Computed values

Crystal  Case  Theory  Remark  Site-averaged hafnium effective coordination number  avg. bond length (Hf) [Å]  Average net Bader charge per Hf atom [e]  Average change in the vectors between bonded atoms far from any dopant [Å]
self-standing CeO2(111) film of 6 cationic layers derived from the bulk Fm-3m fluorite structure  1 Hf (on Ce) per 102 Å² 1×2 cell, clean faces, dopants in the first cation layer  r²SCAN+rVV10  not checked against measurements  6.0  2.161  2.63  0.00